With rVV10, we obtain for a chromium dopant on a niobium site (site 2 of 2) in Mo2Nb2S3Se5 (P3m1, #156) (1 in 6) a cell parameter a of 3.365 angstrom, a unit-cell parameter c of 25.49 angstrom, an average bond length at the dopant site (6 nearest neighbors) of 2.465 angstrom and a relative change in mean atomic volume of -1.037 %. With r2SCAN, we obtain for an iron dopant on a rhodium site (site 2 of 2) in As2RhSi3 (P1, #1) (1 in 6) a cell parameter a of 5.244 angstrom, a length of lattice vector b of 5.681 angstrom, a unit-cell parameter c of 7.717 angstrom, an average bond length at the dopant site (6 nearest neighbors) of 2.387 angstrom and a relative change in mean atomic volume of -0.791 %. Calculations on a nitrogen dopant on a carbon site in CGeMn3 (I4/mcm, #140) (1 in 8) with PBEsol (remark: doubtful) yield a cell parameter a of 5.183 angstrom, a unit-cell parameter c of 7.895 angstrom, an average bond length at the dopant site (6 nearest neighbors) of 1.912 angstrom and a relative change in mean atomic volume of -0.211 %. Calculations on Ge substituting for Se (site 1 of 3) in HfSe3 (P21/m) (1 in 24) with r2SCAN+rVV10 yield a cell parameter a of 5.287 angstrom, a length of lattice vector b of 3.699 angstrom, a unit-cell parameter c of 9.441 angstrom, a mean dopant–nearest-neighbour distance of 2.376 angstrom and a relative change in mean atomic volume of -2.932 %. With r2SCAN, we obtain for a lanthanum dopant on a calcium site in Bi2CaLi2Na2 (R-3m, #166) (25% La) a cell parameter a of 4.909 angstrom, a unit-cell parameter c of 26.89 angstrom, an average bond length at the dopant site (14 nearest neighbors) of 3.504 angstrom and a relative change in mean atomic volume of 0.693 %. Calculations on FeNi5Pt2 (Cmmm, #65) with PBEsol yield a cell parameter a of 7.216 angstrom, a length of lattice vector b of 7.238 angstrom and a unit-cell parameter c of 3.607 angstrom. Calculations on STe3Zn4 (Amm2, #38) with r2SCAN yield a cell parameter a of 4.205 angstrom, a length of lattice vector b of 8.407 angstrom and a unit-cell parameter c of 11.86 angstrom. With r2SCAN, we obtain for Ni substituting for Mg in Mg2C3 (Pnnm) (25% Ni) a cell parameter a of 5.087 angstrom, a length of lattice vector b of 6.491 angstrom, a unit-cell parameter c of 3.535 angstrom, an average bond length at the dopant site (5 nearest neighbors) of 2.131 angstrom and a relative change in mean atomic volume of -6.447 %. Calculations on a gallium dopant on an indium site (next to 3 As and 1 P) in CuPt-ordered AsIn2P (1 in 14) with r2SCAN yield a cell parameter a of 4.225 angstrom, a unit-cell parameter c of 20.70 angstrom, an average bond length at the dopant site (4 nearest neighbors) of 2.446 angstrom and a relative change in mean atomic volume of -1.554 %. With PBEsol, we obtain for a cadmium dopant on a chromium site in magnesium chromite (I41/amd, #141) (1 in 8) a cell parameter a of 5.968 angstrom, a unit-cell parameter c of 8.257 angstrom, an average bond length at the dopant site (6 nearest neighbors) of 2.242 angstrom and a relative change in mean atomic volume of 3.166 %. With r2SCAN, we obtain for a tin dopant on an antimony site in AsSbSc2 (R-3m, #166) (1 in 7) a cell parameter a of 3.984 angstrom, a unit-cell parameter c of 20.04 angstrom, an average bond length at the dopant site (6 nearest neighbors) of 2.931 angstrom and a relative change in mean atomic volume of -0.020 %. With r2SCAN, we obtain for AlC4Zr6 (P21/m, #11) a cell parameter a of 3.389 angstrom, a length of lattice vector b of 17.75 angstrom and a unit-cell parameter c of 5.881 angstrom. Calculations on Cu substituting for Mg (site 3 of 3) in Ca2Mg9La (C2/m) (1 in 27) with r2SCAN yield a cell parameter a of 10.51 angstrom, a length of lattice vector b of 6.163 angstrom, a unit-cell parameter c of 10.50 angstrom, an average bond length at the dopant site (7 nearest neighbors) of 2.888 angstrom and a relative change in mean atomic volume of -1.972 %. Calculations on Br substituting for F (site 1 of 4) in MgAu2F8 (P21/c) (1 in 32) with r2SCAN yield a cell parameter a of 5.546 angstrom, a length of lattice vector b of 5.607 angstrom, a unit-cell parameter c of 10.94 angstrom, an average bond length at the dopant site (2 nearest neighbors) of 2.515 angstrom and a relative change in mean atomic volume of 4.876 %. With r2SCAN+rVV10, we obtain for a barium dopant on a zirconium site in CdI2-type zirconium ditelluride (1 in 9) a cell parameter a of 4.102 angstrom, a unit-cell parameter c of 6.620 angstrom, an average bond length at the dopant site (6 nearest neighbors) of 3.249 angstrom and a relative change in mean atomic volume of 4.281 %. With r2SCAN, we obtain for a gallium dopant on an indium site in Al4InP3Sb2 (R3m, #160) (1 in 4) a cell parameter a of 4.113 angstrom, a unit-cell parameter c of 50.45 angstrom, an average bond length at the dopant site (4 nearest neighbors) of 2.470 angstrom and a relative change in mean atomic volume of -1.187 %.